{"compound": "adsorbate-free hexagonal La2O3(0001)", "system": "O atom (bonded to Ru, and to La of the surface; one of 3 alike) of intact adsorbed RuO4, surface coverage 0.83 nm⁻²", "method": "r²SCAN ΔSCF on r²SCAN+rVV10 geometries", "remark": "its lab check passed, but had no case like this; a little less sure, as it converged slowly", "O 1s BE (vs. E_vac of the adsorbate-free surface, one-point calibration to experiment) [eV]": 535.05}
{"compound": "pair of Pt(111) electrodes separated by amorphous ZrO2", "system": "mean line of the regular O atoms 3 to 5.5 Å from the metal in the amorphous ZrO2 in a stack", "method": "r²SCAN ΔSCF", "remark": "one small model of the interface; the oxide's binding energies are probably too high", "Fermi-level-referenced O 1s binding energy (calibrated with one measured line) [eV]": 529.15}
{"compound": "α-cristobalite SiO2 (101) with silanol number αOH = 4.9 nm⁻² (single silanols)", "system": "O atom (in H2IO3Si; bonded to O and Si) of the adsorbed product of the step O-SiH2I* + O3 → O-SiHI(OOOH)* (earlier: SiH2I2 binds at O-H and loses I as HI), surface coverage 0.61 nm⁻²", "method": "PBEsol ΔSCF on r²SCAN+rVV10 geometries", "remark": "its lab check passed, but had no case like this; the product may have lower forms", "O 1s BE (vs. E_vac of the adsorbate-free surface, one-point calibration to experiment) [eV]": 538.95, "O 1s CLS relative to the substrate component [eV]": 1.00}
{"compound": "non-crystalline Si2N2O with 1.7 NH2, 3.4 OH and 3.4 NH terminations per nm²", "system": "surface O atom (bonded to H and Si, and to Al of the adsorbate; donating an H bond to N; 0.9 Å below the adsorbate-free surface's top heavy atom) beside intact adsorbed AlMe3, surface coverage 0.85 nm⁻²", "method": "r²SCAN ΔSCF on r²SCAN+rVV10 geometries", "remark": "its lab check passed, but had no case like this; one small patch, and a learned potential made the glass; the surface is metastable, as it has a lower form", "O 1s BE (vs. E_vac of the adsorbate-free surface, one-point calibration to experiment) [eV]": 537.74, "O 1s CLS relative to the substrate component [eV]": 1.39, "initial-state term of ΔEB(O 1s) relative to the substrate line [eV]": 0.98, "O 1s core-level shift from the substrate line (final-state part only) [eV]": 0.41}
{"compound": "(-111)-oriented monoclinic ZrO2 after surface hydroxylation (4.5 × 10¹⁴ OH/cm² in bridging sites)", "system": "surface O atom (bonded to 3 Zr, and to Hf of the adsorbate; 0.8 Å below the adsorbate-free surface's top heavy atom) beside intact adsorbed Hf(NMe2)4, surface coverage 0.75 nm⁻²", "method": "r²SCAN ΔSCF on r²SCAN+rVV10 geometries", "remark": "its lab check passed, but had no case like this; a bond of the surface opens", "O 1s BE (vs. E_vac of the adsorbate-free surface, one-point calibration to experiment) [eV]": 534.63, "O 1s CLS relative to the substrate component [eV]": -0.03, "initial-state term of ΔEB(O 1s) relative to the substrate line [eV]": 0.03, "O 1s core-level shift from the substrate line (final-state part only) [eV]": -0.06}
{"compound": "hydroxylated wurtzite ZnO(0001) surface with 5.6 OH per nm² in bridge sites", "system": "surface O atom (bonded to Zn, and to Si of the adsorbate; accepting an H bond from O; 0.6 Å above the adsorbate-free surface's top heavy atom) beside reacted SiH2Cl2 (split into ClH2Si (on O) and Cl (on Zn)), surface coverage 0.92 nm⁻²", "method": "r²SCAN ΔSCF on r²SCAN+rVV10 geometries", "remark": "its lab check passed, but had no case like this; the slab has an unscreened polarization field; the slab's own field lowers the top's lines by roughly 0.2 eV against the substrate's; other products may be lower", "O 1s BE (vs. E_vac of the adsorbate-free surface, one-point calibration to experiment) [eV]": 533.96, "O 1s CLS relative to the substrate component [eV]": 0.68, "initial-state term of ΔEB(O 1s) relative to the substrate line [eV]": -0.28}
{"compound": "hydroxylated anatase TiO2(001), with 4.7 terminal OH per nm²", "system": "surface O atom (bonded to H and 2 Ti; 0.9 Å below the adsorbate-free surface's top heavy atom) beside the adsorbed product of the step OH* + MeSO3H → O3SMe* + H2O, coverage 0.78 per nm²", "method": "HSE06 ΔSCF on r²SCAN+rVV10 geometries", "remark": "its lab check passed, but had no case like this; the real surface's full reconstruction is left out; the product may have lower forms", "O 1s BE (vs. E_vac of the adsorbate-free surface, one-point calibration to experiment) [eV]": 536.92, "O 1s CLS relative to the substrate component [eV]": 1.16}
{"compound": "OH-terminated amorphous HfO2 (6.7 OH nm⁻²)", "system": "O atom (in C6H17HfN2O; bonded to H and Hf; donating an H bond to O) of the adsorbed product of the step O-Hf(NEtMe)3* + H2O → O-Hf(NEtMe)2(OH)* + HNEtMe (earlier: Hf(NEtMe)4 binds at O-H and loses NEtMe as HNEtMe), surface coverage 0.84 nm⁻²", "method": "r²SCAN ΔSCF on r²SCAN+rVV10 geometries", "remark": "its lab check passed, but had no case like this; one small patch, and a learned potential made the glass; the product may have lower forms", "O 1s BE (vs. E_vac of the adsorbate-free surface, one-point calibration to experiment) [eV]": 535.22, "O 1s CLS relative to the substrate component [eV]": 0.87, "initial-state term of ΔEB(O 1s) relative to the substrate line [eV]": -0.08, "O 1s core-level shift from the substrate line (final-state part only) [eV]": 0.95}
{"compound": "MIM capacitor with TiN(001) electrodes, amorphous HfO2 and amorphous SiO2 dielectrics and 1.7 added O per nm²", "system": "O atom (bonded to 2 Hf at 2.05 to 2.14 Å and 1 Ti at 2.06 Å; 2.8 Å from the defect's centre; 2.1 Å into the amorphous HfO2 from the electrode's outer plane) at an N vacancy (in the electrode's outer plane against the amorphous HfO2) in a stack", "method": "PBEsol ΔSCF on r²SCAN geometries", "remark": "atoms' shifts narrowly missed their lab check; one small model of the interface; the stack has a lower, rebuilt form; the oxide's binding energies are probably too high", "Fermi-level-referenced O 1s binding energy (calibrated with one measured line) [eV]": 530.67}
{"compound": "(2×1)-reconstructed Si(100) surface with each dimer atom capped by one Cl", "system": "O atom (in C4H11O3P; bonded to H and P; donating an H bond to Cl; one of 2 alike) of reacted BuPO3H2 (bonded to the surface, from which Cl came loose), surface coverage 0.42 nm⁻²", "method": "HSE06 ΔSCF on r²SCAN+rVV10 geometries", "remark": "its lab check passed, but had no case like this; other products may be lower", "O 1s BE (vs. E_vac of the adsorbate-free surface, one-point calibration to experiment) [eV]": 539.02}
{"compound": "hydroxylated (010) face of beta-Ga2O3 bearing 5.8 terminal and 5.8 bridging OH groups per square nanometer", "system": "surface O atom (bonded to 2 Ga; accepting an H bond from N, accepting an H bond from O; 1.7 Å below the adsorbate-free surface's top heavy atom) beside reacted HfCp(NMe2)3 (turned into C11H25HfN3 (with H2 from the slab, on O)), surface coverage 0.73 nm⁻²", "method": "HSE06 ΔSCF on r²SCAN+rVV10 geometries", "remark": "its lab check passed, but had no case like this; other products may be lower", "O 1s BE (vs. E_vac of the adsorbate-free surface, one-point calibration to experiment) [eV]": 534.75, "O 1s CLS relative to the substrate component [eV]": -1.00}
{"compound": "bare, unpassivated amorphous Al2O3", "system": "surface O atom (bonded to 3 Al; 3.2 Å below the adsorbate-free surface's top heavy atom) beside reacted EtOH (split into C2H5O (on Al) and H (on O)), surface coverage 0.90 nm⁻²", "method": "HSE06 ΔSCF on r²SCAN+rVV10 geometries", "remark": "one small patch, and a learned potential made the glass; other products may be lower", "O 1s BE (vs. E_vac of the adsorbate-free surface, one-point calibration to experiment) [eV]": 537.02, "O 1s CLS relative to the substrate component [eV]": 0.19}